AuLa in Pnma; PET-MAD-S 1.6 (machine-learned potential); volume 27.5 Å³ per atom
CoTe (cobalt(II) telluride) in P4/nmm, Au dopant on a Co site, 1 in 16; DFT (r2SCAN) (remark: doubtful: it includes the strain energy of another functional's geometry); substitution energy 0.53 eV
delafossite PdCoO2 in R-3m, Au substituting for Co, 1 in 7; WC (remark: doubtful: it includes the strain energy of another functional's geometry); substitution energy 5.31 eV
Ba3O9PbTi2 in P-3m1, neutral O vacancy (next to 2 Ti), 30-atom cell, from the pure elements; hybrid DFT (HSE06) (remark: doubtful: it includes the strain energy of another functional's geometry); formation energy 1.57 eV
SrB2PtO6 in R-3, Ge substituting for B, 1 in 8; hybrid DFT (HSE06) (remark: doubtful: it includes the strain energy of another functional's geometry); substitution energy 3.95 eV
V3Mn2ReCo3Pt3 in P-1; vdW-DF2 (remark: doubtful); density of states within about 0.4 eV of the Fermi level 0.948 states/eV per atom; spin polarisation near the Fermi level -17.80 %; largest spin moment on one atom 2.802 μB
AlCuZr in P31m; HSE03+SOC; density of states within about 0.4 eV of the Fermi level 0.367 states/eV per atom
Al2CNb3 in P4_132; DFT (PBEsol); calculated band gap 0.00 eV
Au3Sn2Sr in P-1; DFT (r2SCAN); lattice constant a 4.863 Å; lattice constant b 6.861 Å; lattice constant c 8.905 Å
FePdSi2Y in I-4m2, (1 0 0) surface, 9.9 Å film; hybrid DFT (HSE06); density of states within about 0.2 eV of the Fermi level 0.336 states/eV per atom; spin polarisation near the Fermi level 24.29 %; largest spin moment on one atom 2.937 μB
CuGa3In in P2_1/m, (0 1 0) surface, 7.8 Å film; SevenNet-0 (machine-learned potential); surface energy 0.43 J/m²
Ni3Pt2Sn4 in P3m1, (11-20) surface, 8.3 Å film; vdW-DF3-opt2; density of states within about 0.2 eV of the Fermi level 0.628 states/eV per atom